{"formula": "HoKTe2", "sg": "R-3m", "xc": "r2SCAN+rVV10", "remark": "4f moments left out", "net magnetic moment [μB per atom]": 0.00}
{"formula": "Mn2Te3O8", "sg": "C2/c", "xc": "r2SCANh", "net magnetic moment [μB per atom]": 0.00}
{"formula": "CoV2", "sg": "I4/mmm", "xc": "DFT-r2SCAN", "net magnetic moment [μB per atom]": 0.50}
{"formula": "NbInF6", "sg": "Fm-3m", "xc": "DFT-HSE06", "net magnetic moment [μB per atom]": 0.00}
{"formula": "TiZr7O16", "sg": "P1", "xc": "HSEsol", "net magnetic moment [μB per atom]": 0.00}
{"formula": "InPt", "sg": "P6_3/mmc", "xc": "DFT-r2SCAN", "net magnetic moment [μB per atom]": 0.00}
{"formula": "Bi2Te3-type In2Te3", "xc": "rev-vdW-DF2", "net magnetic moment [μB per atom]": 0.00}
{"formula": "RhBi8As7S24", "sg": "P1", "xc": "r2SCAN+rVV10", "net magnetic moment [μB per atom]": 0.00}
{"formula": "Sr6Cu3N5", "sg": "P42mc", "xc": "r2SCANh", "net magnetic moment [μB per atom]": 0.00}
{"formula": "CoTcHf2", "sg": "Fm-3m", "xc": "DFT-r2SCAN", "net magnetic moment [μB per atom]": 0.00}
{"formula": "Mo3S3Cl", "sg": "R-3", "xc": "DFT-r2SCAN", "net magnetic moment [μB per atom]": 0.00}
{"formula": "CdAsI", "sg": "Cmcm", "xc": "rev-vdW-DF2", "net magnetic moment [μB per atom]": 0.00}